| formula | symmetry | theory | states at Fermi level with spin-orbit coupling [per eV per atom] |
|---|---|---|---|
| Ba2IrZn | Amm2 | r²SCAN | 0.57 |
| Y2AuIn | Amm2 | r²SCAN | 0.63 |
| SrSn5 | Immm | r²SCAN | 0.40 |
| Sr8NiAu2 | C2/m | r²SCAN | 0.66 |